- orthorhombic TiInSn (space group Cmcm): PBEsol (remark: without LO-TO splitting) highest-frequency Γ mode without LO–TO splitting 235 1/cm
- AgCu3Al2 (space group Cmmm): EAM (force field) (remark: doubtful: it relaxed to a cell whose proportions differ from the given one's by over 8%; without LO-TO splitting) highest-frequency Γ mode without LO–TO splitting 280 1/cm
- trigonal Mg3Cd3Se2Te4 (space group P3m1): HSE06 theoretical direct band gap 1.745 eV
- triclinic AlBr2I (space group P-1): r2SCAN+D3(BJ) lattice parameter along the a axis 7.317 Å, cell length b 7.418 Å, lattice parameter c 7.557 Å, density ρ 3.456 g/cm3, mean NN distance 2.347 Å, min. I–1NN distance 2.474 Å
- trigonal HfSSe (space group P3m1), +1% isotropic strain within the (0001) plane: PET-OMAD-S+D3(BJ) (machine-learned potential) lowest zone-center optical phonon frequency (negative if imaginary) 21.03 1/cm
- rhombohedral NaLi2Bi (space group R3m): B3PW91 theoretical direct band gap 0.903 eV
- tetragonal LaAgMgAl4 (space group P4/mmm): SOGGA electronic density of states near the Fermi level (within about 0.2 eV) 0.380 states/eV per atom
- orthorhombic In3AlPAs3 (space group Pmm2), P = 4 GPa: HSE06 lowest zone-center optical phonon frequency (negative if imaginary) 45.25 1/cm
- Ba2LuTaO6 (space group Fm-3m): HSE06 (remark: doubtful: the cell's symmetry or starting geometry may have kept it from a lower structure) lowest zone-center optical phonon frequency (negative if imaginary) -46.80 1/cm
- tetragonal SrCuSbF (space group P4/nmm): r2SCAN density ρ 5.867 g/cm3, mean NN distance 2.545 Å, lattice parameter along the a axis 4.044 Å, lattice parameter c 10.10 Å, mean distance d_avg of the 4 nearest atoms from the Sb site 2.618 Å
- spinel CdAl2O4 (space group Fd-3m), [110], [001] shear strain component = +1.5%: HSE06 theoretical bandgap 4.42 eV
- rhombohedral In3GaTe2Se2 (space group R3m): HSE06+D3(BJ) ΔH_f -0.44 eV per atom
- hexagonal Zr4GaO2S (space group P-6m2): SevenNet-0 (machine-learned potential) ΔH_f -1.56 eV per atom
- hexagonal TaCuNi (space group P63/mmc): HSE06 theoretical bandgap 0.00 eV
- cubic CuAgZnIn (space group F-43m): r2SCAN V/N 16.2 A^3/atom
- Co4HfNbSi4 (space group Cmmm), +1.6% uniaxial strain along [100]: PBEsol lowest zone-center optical phonon frequency (negative if imaginary) 114.7 1/cm